DFT results

Crystal & Case & Method & Remark & Result \\
\hline
zinc-blende CdS & Cd-site Cu & HSE06 hybrid DFT & this method missed its lab check on levels & zero-phonon line for electron capture in charge state 0 1.10 eV; lattice reorganization energy λ (e⁻ capture, initial q = 0) 0.28 eV; average phonon energy for electron capture in charge state 0 27 meV; lower bound on the electron–phonon coupling strength (Huang–Rhys S) for electron capture at defect charge 0 10.2; classical electron capture barrier ΔE$_{b}$ (initial charge 0) 0.61 eV; free-to-bound emission peak (radiative electron capture, initial q = 0) 0.82 eV \\
F-covered monoclinic HfO$_{2}$($\bar{1}$11), 18.3 F atoms/nm² & reaction Hf(NMe2)* + F* + HNMe2(g) → Hf(NMe2)2* + HF(g) at a top Hf atom (originally bonded to already come out onto the surface, 6.3 Å from its site, and has 6 F), 1.31 nm² cell of a rebuilt version of the surface & r²SCAN+rVV10 & not checked against measurements; the surface has many rebuilt forms, and lower ones may exist; the surface is metastable, as it has a lower form & energy change on ligand uptake 1.13 eV \\
low-density non-crystalline InGaZnO$_{4}$ (mass density 4.75 g/cm³) & O atom (bonded to 4 In; 2.59 Å from the defect) at an O vacancy (charge +2; the missing O was bonded to 3 In; nearest metals In at 2.4 Å, In at 2.6 Å, In at 2.9 Å, Zn at 3.1 Å and In at 4.0 Å) & HSE06 on r²SCAN geometries & such values missed their lab check; a learned potential made the glass & ¹⁷O quadrupole coupling C_Q (eQV_zz/h) 4.02 MHz \\
the aqueous cleavage of the Si-H bond of Si(OSiH3)3-H (a cluster model of silicon's native oxide) by OH⁻ & 3 further explicit waters, etchant at 1 mol/L, associative path & LC-ωPBE-D3(BJ)/SMD//B3LYP-D4 & this method missed its lab check & G(product complex) − G(separated reactants) at 25 °C -102.7 kJ mol⁻¹ \\